{"compound": "SnZnCu₂S₃Se", "space_group": "P1", "system": "P1-type order, 42% pairs of dissimilar atoms", "method": "PBE+D3(BJ)", "remark": "doubtful: it includes the strain energy of another functional's geometry", "energy relative to the P1 ordering with 50% unlike pairs [meV/atom]": 0.908}